compound  space group  system  theory  remark  result
PtAl  P2$_1$3  Cl interstitial  PBEsol  not checked against measurements; a host atom left its site as it relaxed; may not be converged with the cell's size  formation energy relative to that of Cl's most stable site (extreme Pt-rich limit, where a native defect costs no energy) 3.12 eV; formation energy relative to that of Cl's most stable site (extreme Al-rich limit, where a native defect costs no energy) 4.00 eV; formation energy relative to that of Cl's most stable site (chemical potentials midway between their two extremes) 3.04 eV
NbSi2  P6222  interstitial Cl  PBEsol  not checked against measurements; a host atom left its site as it relaxed  formation energy relative to that of Cl's most stable site (extreme Nb-rich limit, where a native defect costs no energy) 4.72 eV; formation energy relative to that of Cl's most stable site (extreme Si-rich limit, where a native defect costs no energy) 3.69 eV; formation energy relative to that of Cl's most stable site (chemical potentials midway between their two extremes) 3.63 eV
titanium trialuminide  I4/mmm  Cl substituting for Ti in an off-center position, D0₂₂ phase  PBEsol  not checked against measurements  formation energy relative to that of Cl's most stable site (extreme Al-rich limit, where a native defect costs no energy) 0.00 eV; formation energy relative to that of Cl's most stable site (extreme Ti-rich limit, where a native defect costs no energy) 2.08 eV; formation energy relative to that of Cl's most stable site (chemical potentials midway between their two extremes) 0.83 eV
niobium trialuminide  I4/mmm  Cl substituting for Nb in an off-center position, D0₂₂ phase  PBEsol  not checked against measurements  formation energy relative to that of Cl's most stable site (extreme Al-rich limit, where a native defect costs no energy) 0.00 eV; formation energy relative to that of Cl's most stable site (extreme Nb-rich limit, where a native defect costs no energy) 1.15 eV; formation energy relative to that of Cl's most stable site (chemical potentials midway between their two extremes) 0.00 eV
Al$_2$Sc  Fd-3m  Sc-site Cl  r2SCAN  not checked against measurements  formation energy relative to that of Cl's most stable site (extreme Al-rich limit, where a native defect costs no energy) 0.00 eV; formation energy relative to that of Cl's most stable site (extreme Sc-rich limit, where a native defect costs no energy) 1.94 eV; formation energy relative to that of Cl's most stable site (chemical potentials midway between their two extremes) 0.35 eV
CuAl  C2/m  Cl substituting for Al in an off-center position, 2d Wyckoff site of Al, cell setting with β = 125°  r2SCAN  not checked against measurements  formation energy relative to that of Cl's most stable site (extreme Cu-rich limit, where a native defect costs no energy) 0.46 eV; formation energy relative to that of Cl's most stable site (extreme Al-rich limit, where a native defect costs no energy) 1.07 eV; formation energy relative to that of Cl's most stable site (chemical potentials midway between their two extremes) 0.61 eV
TiSi2  Cmcm  Cl on Si's site, the 4c Si site whose nearest neighbor is Si at 2.38 Å  RPBE  not checked against measurements  formation energy relative to that of Cl's most stable site (extreme Ti-rich limit, where a native defect costs no energy) 0.00 eV; formation energy relative to that of Cl's most stable site (extreme Si-rich limit, where a native defect costs no energy) 0.00 eV; formation energy relative to that of Cl's most stable site (chemical potentials midway between their two extremes) 0.00 eV
Ni$_5$Al$_3$  Cmmm  Ni-site Cl, Ni site at Wyckoff position 4e, cell with a < b  RPBE  not checked against measurements  formation energy relative to that of Cl's most stable site (extreme Ni-rich limit, where a native defect costs no energy) 0.53 eV; formation energy relative to that of Cl's most stable site (extreme Al-rich limit, where a native defect costs no energy) 0.00 eV; formation energy relative to that of Cl's most stable site (chemical potentials midway between their two extremes) 0.10 eV
OsAl  Pm-3m  Al-site Cl  RPBE  not checked against measurements  formation energy relative to that of Cl's most stable site (extreme Os-rich limit, where a native defect costs no energy) 0.05 eV; formation energy relative to that of Cl's most stable site (extreme Al-rich limit, where a native defect costs no energy) 2.01 eV; formation energy relative to that of Cl's most stable site (chemical potentials midway between their two extremes) 1.03 eV
RhAl  Pm-3m  Cl on Rh's site  r2SCAN  not checked against measurements  formation energy relative to that of Cl's most stable site (extreme Rh-rich limit, where a native defect costs no energy) 1.64 eV; formation energy relative to that of Cl's most stable site (extreme Al-rich limit, where a native defect costs no energy) 0.00 eV; formation energy relative to that of Cl's most stable site (chemical potentials midway between their two extremes) 0.00 eV
ZrAl  Cmcm  Cl substituting for Zr in an off-center position  RPBE  not checked against measurements  formation energy relative to that of Cl's most stable site (extreme Zr-rich limit, where a native defect costs no energy) 2.79 eV; formation energy relative to that of Cl's most stable site (extreme Al-rich limit, where a native defect costs no energy) 0.42 eV; formation energy relative to that of Cl's most stable site (chemical potentials midway between their two extremes) 1.61 eV
platinum monosilicide  Pnma  Cl substituting for Pt in an off-center position  RPBE  not checked against measurements; the crystal distorts easily, so it may depend on the cell; may depend on the cell's size  formation energy relative to that of Cl's most stable site (extreme Pt-rich limit, where a native defect costs no energy) 0.92 eV; formation energy relative to that of Cl's most stable site (extreme Si-rich limit, where a native defect costs no energy) 0.00 eV; formation energy relative to that of Cl's most stable site (chemical potentials midway between their two extremes) 0.35 eV
Zr$_3$Al  Pm-3m  Cl interstitial  r2SCAN  not checked against measurements  formation energy relative to that of Cl's most stable site (extreme Zr-rich limit, where a native defect costs no energy) 0.63 eV; formation energy relative to that of Cl's most stable site (extreme Al-rich limit, where a native defect costs no energy) 0.41 eV; formation energy relative to that of Cl's most stable site (chemical potentials midway between their two extremes) 0.20 eV
nickel disilicide  Fm-3m  Cl substituting for Si in an off-center position  r2SCAN  not checked against measurements; the real crystal may never be dilute in its defects  formation energy relative to that of Cl's most stable site (extreme Ni-rich limit, where a native defect costs no energy) 0.00 eV; formation energy relative to that of Cl's most stable site (extreme Si-rich limit, where a native defect costs no energy) 0.00 eV; formation energy relative to that of Cl's most stable site (chemical potentials midway between their two extremes) 0.00 eV
diplatinum silicide  I4/mmm  Cl interstitial  RPBE  not checked against measurements; a host atom left its site as it relaxed; may depend on the cell's size  formation energy relative to that of Cl's most stable site (extreme Pt-rich limit, where a native defect costs no energy) 1.81 eV; formation energy relative to that of Cl's most stable site (extreme Si-rich limit, where a native defect costs no energy) 2.37 eV; formation energy relative to that of Cl's most stable site (chemical potentials midway between their two extremes) 1.67 eV
platinum dialuminide  Fm-3m  Pt-site Cl  r2SCAN  not checked against measurements  formation energy relative to that of Cl's most stable site (extreme Pt-rich limit, where a native defect costs no energy) 0.00 eV; formation energy relative to that of Cl's most stable site (extreme Al-rich limit, where a native defect costs no energy) 0.00 eV; formation energy relative to that of Cl's most stable site (chemical potentials midway between their two extremes) 0.00 eV